Computed values

## methylated amorphous SiO2 (a model of SiOCH), with 2.8 Si-CH3 and 1.4 OH per nm², SiH3(NSi2H6) adsorbed, 1.45 nm² cell
transition-state theory on rev-vdW-DF2//r2SCAN+rVV10 results
remark: not checked against measurements; one patch of a glass that a learned potential made; the slab may have a lower form
Arrhenius desorption activation energy of the intact molecule at 250 °C: 0.42 eV
log10 k$_{des}$ (k$_{des}$ in s⁻¹) for desorption of the intact molecule at 150 °C: 11.6
log10 k$_{des}$ (k$_{des}$ in s⁻¹) for desorption of the intact molecule at 250 °C: 12.6

## bare W(110) surface, MoO2Cl2 adsorbed on a full inhibitor layer of butylphosphonic acid (bound by BuPO3H2 → PC4H10O3* + ½ H2; 5.4 per nm²), less one molecule per cell,, 1.48 nm² cell
transition-state theory on rev-vdW-DF2//r2SCAN+rVV10 results
remark: not checked against measurements; it binds more strongly between the inhibitors; the adsorbed precursor is ionized, so this holds only at about one per cell; the reference layer relaxed to a lower form; with estimated vibrations
Arrhenius desorption activation energy of the intact molecule at 400 °C: 1.01 eV
log10 k$_{des}$ (k$_{des}$ in s⁻¹) for desorption of the intact molecule at 250 °C: 6.6
log10 k$_{des}$ (k$_{des}$ in s⁻¹) for desorption of the intact molecule at 400 °C: 8.8
log10 k$_{des}$ (k$_{des}$ in s⁻¹) for desorption of the intact molecule at 550 °C: 10.2